When a single selenium atom on an unsupported h-BN monolayer missing one nitrogen atom (the relaxed defect's two sides differ, and one is called the upper) is calculated with RPBE-D3(0) on r²SCAN+rVV10 geometries (remark: barely checked against measurements), the adsorption energy E_ads at the most favourable site (referenced to the free atom, positive means bound) is 4.45 eV and the energy relative to an adatom on the pristine sheet (at its deepest site) is -4.04 eV.
We ran CCSD(T)//ωB97X-D3(BJ) on the gas-phase dissociative ionization e⁻ + SI → S⁺ + I + 2 e⁻ (remark: not checked against measurements) and found that its thermochemical threshold Eth(0 K) is 12.35 eV.
When one H2O molecule in hybrid organosilica glass (SiCOH) with CH2 substituted for one in four bridging oxygens (simulation cell Si32C16O48H32) (in the limiting constriction of one cell, whose centre lies 1.75 Å from the nearest atom of the undistorted network, shortest contact 1.89 Å for H···O) is calculated with rev-vdW-DF2 on r²SCAN+rVV10 geometries (remark: not checked against measurements; the glass is a bond-switching model), the permeation barrier (highest point on the lowest-barrier path through the glass, relative to the free gas) is -0.12 eV and the energy barrier for diffusion along the easiest path through the glass (highest point minus lowest-energy site) is 0.41 eV.
We ran PBEsol ΔSCF on r²SCAN+rVV10 geometries on a surface Mo atom (bonded to 10 Mo, and to C and O of the adsorbate; 0.1 Å above the adsorbate-free surface's top heavy atom; one of 6 alike) beside the adsorbed product of the step W(CO)6 → W(CO)5* + CO* on bare Mo(110) slab (adsorbed at an areal density of 0.89/nm²) (remark: its lab check passed, but had no case like this; the product may have lower forms) and found that its binding energy of the Mo 3d5/2 photoemission line (zero at the Fermi level, calibrated using one measured line) is 227.82 eV and its molybdenum 3d5/2 core-electron binding energy shift (ΔCEBE) from the same level in the substrate is -0.08 eV.
When the gas-phase dissociative ionization e⁻ + FeCp(SiH3)(CO)2 → FeCp(SiH3)(CO)⁺ (rearranged) + CO + 2 e⁻ is calculated with ωB97M-V//ωB97X-D3(BJ) (remark: not checked against measurements; the double hybrid and the other functionals disagree; a ground state's spin is unsure), the thermochemical threshold Eth(0 K) is 8.47 eV.
We ran r²SCAN with semicore states on a Zn atom (bonded to 4 O at 1.92 to 2.01 Å) in amorphous indium gallium zinc oxide with an atomic ratio of In:Ga:Zn = 1:3:2 (quenched structure 4, no defects) (remark: such values missed their lab check; a learned potential made the glass) and found that its zinc-67 quadrupolar coupling C_Q is 15.3 MHz.
We ran B2GP-PLYP-D3(BJ)//ωB97X-D3(BJ) on the gas-phase ion-pair formation e⁻ + Si(NEtMe)(OMe)2 → Si(NEtMe)(OMe)⁺ + OCH3⁻ + e⁻ (remark: not checked against measurements) and found that its thermochemical threshold Eth(0 K) is 9.09 eV.
When an O vacancy occupied by a single H atom in amorphous In-Ga-Zn-O (In:Ga:Zn = 5:1:6) (site-averaged) is calculated with DD-PBE0 (remark: a learned potential made the glass; not checked against measurements; leaves out levels buried in the valence band, so may be too shallow; some of its traps are shallow in r2SCAN, and may ionise in a larger cell), the filled KS defect level vs. CBM, q = -1 is -1.24 eV.
When the reaction [C4H9S]* + Ru(tmm)(CO)3 → [C4H9S]Ru(tmm)(CO)2* + CO (Ru(tmm)(CO)3 = tricarbonyl(trimethylenemethane)ruthenium) at a full inhibitor layer of butanethiol (bound by BuSH + OH* → C4H9S* + H2O; 3.3 per nm²) on amorphous HfO2 with 6.7 OH per nm² (1.19 nm² cell, gas at 10 Pa) is calculated with transition-state theory on rev-vdW-DF2//r²SCAN+rVV10 (remark: not checked against measurements; an unconfirmed saddle; one patch of a glass that a learned potential made; with estimated vibrations), the Arrhenius activation energy at 250 °C, relative to the adsorbed state is 1.64 eV, the log10 of the forward rate constant from the adsorbed state (s⁻¹) at 250 °C is -2.1, the log10(k_rev/s⁻¹) at 250 °C is 6.5 and the decadic logarithm of the reaction probability per incident molecule at 250 °C is -15.4.
We ran DFT-HSE06 on a substitutional Hf impurity at the In site next to the Ga vacancy (Hf_In–V_Ga) in InGaZnO4 (indium gallium zinc oxide) [P2/m] (cation-ordered supercell, global-minimum configuration found per charge state) (remark: the supercell may bias an open shell's anisotropy; not checked against measurements) and found that its rate of change of the formation energy with equibiaxial tensile strain in (001), charge -1, Fermi level at the top of the valence band is -129 meV/% and its strain derivative of the defect formation energy under uniaxial tension along [100], charge state -1, Fermi level at the VBM is -16 meV/%.
When an O atom (neighbours Zn at 1.88 Å (which has 3 O), In at 2.06 Å (4 O), In at 2.13 Å (6 O); 2.95 Å from the defect) at an O vacancy (charge +1; the missing O was bonded to 1 In, 1 Ga and 1 Zn; nearest metals Zn at 1.8 Å, In at 1.9 Å, Ga at 2.4 Å, Zn at 3.0 Å and In at 3.3 Å) in amorphous In-Ga-Zn oxide (In:Ga:Zn = 2:1:2) is calculated with HSE06 on r²SCAN geometries (remark: not checked against measurements; a learned potential made the glass; this form is never the stable one in HSE06), the ¹⁷O Fermi contact term is -68.0 MHz, the principal value of A(¹⁷O) with the smallest magnitude is -49.0 MHz, the oxygen-17 principal hyperfine parameter A of intermediate magnitude is -49.0 MHz and the largest-magnitude principal value of the ¹⁷O hyperfine tensor is -105 MHz.
When the gas-phase dissociative electron attachment e⁻ + Ti(NEt2) → Ti + NEt2⁻ is calculated with PBE0-D3(BJ)//ωB97X-D3(BJ) (remark: not checked against measurements; a ground state's spin is unsure), the thermochemical threshold Eth(0 K) is 2.50 eV.
When the oxidative addition Ru(C6H6)(g) + H2(g) → RuH2(C6H6)(g) is calculated with PW6B95-D3(BJ)//ωB97X-D3(BJ) (ωB97X-V for some structures) (remark: the same calculation in ωB97M-V missed its lab check on transition metals' reaction enthalpies), the enthalpy of reaction at 298 K is -119.1 kJ mol⁻¹.
When an Al substitutional next to interstitial O (Al_Ge–O_i) in Ge (germanium) (at the measured lattice, charge -1, atom: Al with 1 O at 1.69 Å and 3 Ge at 2.41 to 2.43 Å, part of the defect) is calculated with PBEsol ΔSCF on r²SCAN geometries (remark: such values missed their lab check, which had only other elements; one k-point can split like atoms by about 0.3 eV), the ΔEB(Al 2p) relative to Al_Ge (q = -1) is -0.14 eV.
We ran DFT-HSE06 on interstitial H in amorphous Ga2O3 (mean over sites) (remark: a learned potential made the glass; not checked against measurements; in r2SCAN it would probably ionise first at some sites) and found that its lowest elementary-step migration energy of metal-bound H to another metal, charge -1 is 0.89 eV.
When cubic zinc-blende GaN with 12.5% of the cations substituted by Zn and 12.5% by Ti (cell and ions relaxed to zero stress, single Ga36Zn6Ti6N48 SQS cell) is calculated with r²SCAN+rVV10, the ECN(Ga) is 4.0, the mean Ga bond length is 1.945 Å, the ECN(Ti) is 4.0, the mean Ti bond length is 1.921 Å, the ECN(Zn) is 4.0 and the mean Zn bond length is 2.020 Å.